First-principles data

## Hf₃Ir₁₂V (P4/mmm), Ir-site Pd (site 2 of 5), 1/24 substitution
DFT (r2SCAN) results
a-axis lattice constant: 3.912 Å
cell parameter along the c axis: 15.63 Å
average distance from the dopant site to its 12 nearest neighbors: 2.703 Å
change in average atomic volume: 0.056 %

## LiMgPdSn-type CoFeSnTi
DFT-PBEsol results
C12: 160.2 GPa
C44: 98.69 GPa
maximum site-projected spin moment: 0.735 μ_B
Poisson's ratio (Hill): 0.328
longitudinal sound velocity vl (polycrystalline): 5.817 km s⁻¹
transverse elastic wave velocity in the polycrystal: 2.946 km s⁻¹

## Cu₄Pt₅W(110) (P4/mmm), film thickness 3.9 Å
HISS results
remark: doubtful: it includes the strain energy of another functional's geometry
γ_surf: 2.17 J m⁻²

## NbW(010) (Cmmm), film thickness 4.5 Å
r²SCAN+rVV10 results
theoretical electronic band gap: 0.00 eV